Simulation summary

H2 adsorbed on Ru(10-15) precovered with 2.4 (Cp) per nm² (1.69 nm² cell) was studied in RPBE//rev-vdW-DF2 (remark: the same calculation in rev-vdW-DF2 missed its lab check on clean surfaces; it may split as it lands; the search may have missed a lower arrangement of the layer; the clean surface's cell may differ in width), where its change in adsorption energy relative to the clean surface (positive = weaker binding) equals 0.19 eV. Zn(C2H5)2 adsorbed on the Mo(110) surface precovered with 8.0 × 10^14 Cl atoms/cm² (1.12 nm² surface supercell) was studied in rev-vdW-DF2 (remark: this method missed its lab check on clean surfaces; the layer rearranges into a higher form than its reference, and a lower one may exist; an adsorbed state may be short-lived; it may split as it lands), where its change in adsorption energy relative to the clean surface (positive = weaker binding) equals 1.14 eV. Within optB88-vdW//rev-vdW-DF2, N(CH3)3 adsorbed on AlF-precovered Rh(111) with 11.9 AlF per nm² (1.01 nm² surface supercell) (remark: the same calculation in rev-vdW-DF2 missed its lab check on clean surfaces; the search may have missed a lower arrangement of the layer; it binds differently on the clean surface) is found to have a change in adsorption energy relative to the clean surface (positive = weaker binding) of 0.85 eV. Within optB88-vdW//rev-vdW-DF2, atomic H adsorbed on Ir(111) precovered with 2.5 (EtCp) per nm² (1.61 nm² cell) (remark: the same calculation in rev-vdW-DF2 missed its lab check on clean surfaces; the clean surface's cell may differ in width) is found to have a change in adsorption energy relative to the clean surface (positive = weaker binding) of 0.09 eV.